We ran r2SCAN+rVV10 on GeSiS in C222 and found that its net magnetic moment μ is 0.00 Bohr magnetons per atom.

When Zr2SiSe6 in P-3m1, no. 164 is calculated with r2SCAN+rVV10, the E_form is -1.13 eV/atom.

We ran r2SCAN meta-GGA on the (10-14) face of iron indium oxide Fe4In2O9 in P-3c1, no. 165 and found that its specific surface energy is 1.28 J/m².

We ran r2SCAN meta-GGA on Mn5Ir2Ga intermetallic in P-4m2, no. 115 and found that its E_form is -0.42 eV/atom.

We ran r2SCAN+rVV10 on GeAs2S5 in P-1, no. 2 and found that its E_form is -0.25 eV/atom.

When MgBO2F in I-42m, no. 121 is calculated with r2SCAN meta-GGA, the average volume per atom is 8.6 Å^3/atom.

We ran r2SCAN meta-GGA on WCo2Pt intermetallic in I-4m2, no. 119 and found that its average volume per atom is 13.0 Å^3/atom.

We ran PBEsol+DMFT at 600 K, paramagnetic on the magnesium chromium titanium nitride Mg3CrTi2N6 in P2/c, no. 13 (double counting: following, bands: pbesol, kelvin: 600) and found that its gap in the paramagnetic DMFT spectral function is 0.0 eV, its DMFT mass enhancement 1/Z is 3.34, its DMFT Sommerfeld coefficient per mole of formula units is 19.9 mJ/(mol K²), its largest long-lived local moment of the paramagnet along a single axis from dynamical mean-field theory is 1.67 μ_B and its maximum DMFT instantaneous local moment √⟨m_z²⟩ is 2.37 μ_B.

When Fe3Co4Al intermetallic in P4/mbm, no. 127 is calculated with r2SCAN meta-GGA, the density is 7.80 g/cm3, the ΔE vs. competing phases is 9 meV/atom, the cohesive energy is 4.86 eV/atom and the DOS at the Fermi level is 0.16 per eV per atom.

When YRu(BO3)2 in R-3 is calculated with r2SCAN meta-GGA (remark: the magnetic order is undecided), the largest atomic magnetic moment is 0.66 μ_B, the volume magnetization μ_0M is 0.11 T and the energy of the lowest non-ferromagnetic order relative to the ferromagnetic state is 0.0 meV per magnetic atom.

We ran r2SCAN meta-GGA on the beryllium tungsten molybdenum nitride Be3WMo2N6 in P6_3cm, no. 185 and found that its density is 7.64 g/cm3, its ΔE vs. competing phases is -4 meV/atom and its cohesive energy is 5.86 eV/atom.

We ran r2SCAN meta-GGA on MgTa2Mn intermetallic in P4/nmm, no. 129 and found that its density is 10.62 g/cm3, its ΔE vs. competing phases is 51 meV/atom, its cohesive energy is 5.23 eV/atom and its DOS at the Fermi level is 0.49 per eV per atom.

When Cr3Ir4MoO20 in P1 is calculated with r2SCAN meta-GGA, the density is 7.65 g/cm3, the cohesive energy is 4.94 eV/atom and the DOS at the Fermi level is 0.224 per eV per atom.

When the aluminum tin oxide Al2SnO5 in Pnnm, no. 58 is calculated with r2SCAN+rVV10, the calculated VBM–CBM gap is 3.42 eV.

When PdDy2GeO6 in P-1, no. 2 is calculated with r2SCAN meta-GGA, the E_form is -2.62 eV/atom.

When Ge4Te in Cmcm, no. 63 is calculated with r2SCAN+rVV10, the net magnetic moment μ is 0.00 Bohr magnetons per atom.

When Fe8Ni3TeO18 in Pc, no. 7 is calculated with r2SCAN+U, the calculated VBM–CBM gap is 1.87 eV.

When the lithium nickel nitride LiNiN in Pmc2_1, no. 26 is calculated with r2SCAN meta-GGA, the bulk modulus B_0 is 66 GPa.

When the (101) surface of VW4Si3 in I4/mcm is calculated with r2SCAN meta-GGA, the work function is 4.52 eV.

When BeMgPN3 in Cc, no. 9 is calculated with r2SCAN meta-GGA, the net magnetic moment μ is 0.00 Bohr magnetons per atom.

We ran r2SCAN+rVV10 on K3HgN5O11 in Pnma, no. 62 and found that its density is 3.28 g/cm3, its ΔE vs. competing phases is 107 meV/atom and its cohesive energy is 3.75 eV/atom.

When LaNiO2 in C2/m (double counting: following, bands: r2scan, kelvin: 600) is calculated with r2SCAN+DMFT at 600 K with no U on the anions, the percentage of magnetic-ion-derived states at the poorer edge of the DMFT gap E_g, reported as 0 if E_g is zero or set by a wide band is 54 %.

We ran r2SCAN meta-GGA on MnFe intermetallic in P4/mmm, no. 123 and found that its E_form is 0.06 eV/atom.

We ran r2SCAN meta-GGA on AlBe4Rh6Ni4Co in P4/mmm, no. 123 and found that its modulus of rigidity is 100 GPa and its elastic modulus is 259 GPa.